First-principles data

* Ti5Si3C (space group P6_3/mcm): r2SCAN net moment 0.00 μB/atom
* ThMnAl (space group Imma): r2SCAN net moment 0.00 μB/atom
* Be2Si2Sb3P (space group C2): r2SCAN+rVV10 net moment 0.00 μB/atom
* Zn5Se4S (space group I-4): HSE06 net moment 0.00 μB/atom
* MgZn2S3 (space group Cmc2_1): B3LYP net moment 0.00 μB/atom
* Th3N4 (space group R-3m): HSE06+D3 net moment 0.00 μB/atom
* Mo13O33 (space group C2): HSE06 net moment 0.00 μB/atom
* GeS2 (space group Pa-3): r2SCAN+rVV10 net moment 0.00 μB/atom
* Pd5Au2 (space group C2/m): r2SCAN (remark: the magnetic order is undecided) net moment 0.18 μB/atom
* Au12HgSn6 (space group R-3): r2SCAN+rVV10 net moment 0.00 μB/atom
* In2GeSe (space group I-42d): r2SCAN+rVV10 net moment 0.00 μB/atom
* CoIn2Ga6 (space group Fm-3m): r2SCAN net moment 0.00 μB/atom
* Na2Cu2HfS4 (space group C2/m): HSE06 net moment 0.00 μB/atom
* Hg5Te4S (space group R3m): HSEsol net moment 0.00 μB/atom
* Sc3AsTe (space group P2_1/m): r2SCAN+rVV10 (remark: the magnetic order is undecided) net moment 0.00 μB/atom
* LiMnVF6 (space group P321): r2SCAN+U (remark: the magnetic order is undecided) net moment 0.33 μB/atom
* Cu4MnTe4 (space group I-42m): r2SCAN+U net moment 0.45 μB/atom
* ScPtBi (space group F-43m): r2SCAN net moment 0.00 μB/atom
* SnTaS2 (space group P6_3/mmc): r2SCAN net moment 0.00 μB/atom
* Ti2Nb3Mo4 (space group I4/mmm): r2SCAN net moment 0.00 μB/atom
* Li2BiNi3O8 (space group R-3): r2SCAN+U net moment 0.21 μB/atom
* GaGeO3 (space group P-31m): r2SCANh net moment 0.00 μB/atom
* TiMn2Al5 (space group I4/mmm): r2SCAN net moment 0.69 μB/atom
* Sr3Ga4Ge4 (space group C2/m): r2SCAN net moment 0.00 μB/atom